Compound; Space group; Functional; Result; expt.
HfMoSe3Te; P3m1; rVV10; "elastic constant C33 51.55 GPa; elastic constant C44 7.51 GPa; Poisson's ratio (Hill average) 0.345"; -
Mg6SiAl; P4/mmm; M06-SX; theoretical band gap 0.0 eV; -
lithium metasilicate; Cmc21; DFT (r2SCAN); energy of formation -2.8 eV/atom; formation enthalpy = -381.2 kcal/mol (single crystal, 298 K)
CsCl-type AuMg; -; DFT (PBEsol); "density of states within about 0.2 eV of the Fermi level 0.282 states/eV per atom; mean Fermi velocity 13.41 10⁵ m/s"; -